DFT results

LDA run on ordered In0.75Ga0.25Sb in P-43m finished: energy of mixing from InSb and GaSb in the F-43m structure = 10.35 meV/atom
r2SCAN run on CuAu-ordered In0.5Ga0.5Sb (remark: doubtful: it includes the strain energy of another functional's geometry) finished: energy of mixing from InSb and GaSb in the F-43m structure = 17.85 meV/atom